Simulation summary

Within PBE+D3, a 2D sheet of ordered Sb2Se0.5S2.5 is found to have an ionization potential (IP) of 5.7 eV.